Computed values

Si-terminated (112) slab of tetragonal MoSi2 with Ti substituted at one Si site 0.5 Å below the surface, off-site relaxation of Ti
functional: r²SCAN+rVV10 on rescaled rev-vdW-DF2 geometries
remark: the same calculation in rev-vdW-DF2 missed its lab check on pure metals
substitutional energy of Ti at the Si site (μ_Ti and μ_Si from the pure solids): 0.08 eV
solute segregation energy (zero at the corresponding site 4.4 Å deep, negative where this site is more stable): -0.50 eV